Calculated properties

Formula	Symmetry	Case	Functional	Remark	γ<sub>surf</sub> [J/m²]	expt.
AlB2N2P	I-4m2	(100) surface, 5.9 Å film	LDA	doubtful: it includes the strain energy of another functional's geometry	1.35	-
Hf1 N5 Nb4(1 0 0) slab	I4/m	10.5 Å film	HISS	doubtful: it includes the strain energy of another functional's geometry	1.97	-
ZrTi5	P-62m	(10-10) surface, 8.9 Å film	LDA	doubtful: it includes the strain energy of another functional's geometry	2.24	-
fluorite-type barium fluoride(1 1 0) slab	-	8.7 Å film	r²SCAN	-	0.49	BaF2 (fluorite, Fm-3m): surface energy 0.28 J/m² (controlled cleavage)
VCoNi2Si5	Imm2	(100) surface, 7.6 Å film	r²SCAN	-	1.79	-
Co3 Cu1 Ru1(11-20) slab	R3m	6.3 Å film	PET-OMat-S (machine-learned potential)	-	2.27	-
Au1 Co1 Sn4(1 0 1) slab	P4/mmm	11.1 Å film	HSE06	doubtful: it includes the strain energy of another functional's geometry	0.50	-
Mo1 W6(1 0 0) slab	C2/m	9.0 Å film	EAM (force field)	-	3.03	-
C1 Sb1 Ti2(11-20) slab	R-3m	4.8 Å film	SevenNet-l3i5 (machine-learned potential)	-	1.62	-
Pt2 Rh7(10-10) slab	P-31m	8.1 Å film	r²SCAN	-	2.47	-
Au1 P1 Sr1(11-20) slab	P-6m2	8.5 Å film	PBEsol	-	0.90	-
C1 In2 N1 V4(10-10) slab	P-3m1	12.9 Å film	PBEsol	-	2.40	-